Simulation summary

MoNbC₂ [P6₃/mmc] by DFT-PBE -> net spin moment 0.00 μ_B/atom
NbBa₂Li₃N₄ [C2/c] by DFT (r2SCAN) -> net spin moment 0.00 μ_B/atom
NpB2 [P6/mmm] by DFT (r2SCAN) -> net spin moment 0.96 μ_B/atom; vs lab value: saturation moment per atom 0.1 μB (AlB2 type, approximate, magnetization)
Cr₃Sc₅Lu₂N₁₀ [C2] by HSE06+D3 -> net spin moment 0.00 μ_B/atom
CsKF2 [Fd-3m] by DFT (r2SCAN) -> net spin moment 0.00 μ_B/atom
SiH4F2·H2O [P21] by r2SCAN+D4 -> net spin moment 0.00 μ_B/atom
ZnNa₂SiTe₄ [I-42m] by HSEsol -> net spin moment 0.00 μ_B/atom
PtSc₂ [Fddd] by DFT-PBE -> net spin moment 0.00 μ_B/atom
Sr₂Sb [P4/nmm] by DFT (r2SCAN) -> net spin moment 0.00 μ_B/atom
Sc₅Rb₄S₁₀ [C2/m] by DFT (r2SCAN) -> net spin moment 0.00 μ_B/atom
HgO [P3₁12] by r2SCAN+rVV10 -> net spin moment 0.00 μ_B/atom
RbI₂Cl [P2₁3] by r2SCAN+rVV10 -> net spin moment 0.00 μ_B/atom